We ran r2SCAN on CoPd2Ag (space group P-6m2) and found that its heat of formation is 0.04 eV atom⁻¹.

When Pd6PH2 (space group P2221) is calculated with r2SCAN, the heat of formation is -0.26 eV atom⁻¹.

We ran r2SCAN on Co₅Be₃GeSi (space group P4/nmm, no. 129) and found that its heat of formation is -0.32 eV atom⁻¹.

We ran r2SCAN on CdZnO2 (space group Pna21) and found that its heat of formation is -1.41 eV atom⁻¹.

We ran r2SCAN+rVV10 on palladium phosphide sulfide (space group Pbcn, no. 60) and found that its heat of formation is -0.51 eV atom⁻¹.

When Li₄Ag₂PoTe₂ (space group P-3m1, no. 164) is calculated with r2SCAN+D4, the heat of formation is -0.75 eV atom⁻¹.

When GeMoSe4 (space group P-3m1) is calculated with vdW-DF-cx, the heat of formation is -0.37 eV atom⁻¹.

We ran PBEsol on BeAlSiO₃N (space group P2₁/m, no. 11) and found that its heat of formation is -2.48 eV atom⁻¹.

When NaMg₂AlSe₄ (space group Pmn2₁, no. 31) is calculated with r2SCAN, the heat of formation is -1.34 eV atom⁻¹.

When Ba₂La₄Mg₃HfTa₂O₁₈ (space group P2₁/c, no. 14) is calculated with r2SCAN, the heat of formation is -3.46 eV atom⁻¹.

When Rb₃Y₂ScSe₂S₄ (space group P-3m1, no. 164) is calculated with r2SCAN, the heat of formation is -2.06 eV atom⁻¹.

We ran r2SCAN on metallic silver (space group C222₁, no. 20) and found that its heat of formation is 0.03 eV atom⁻¹.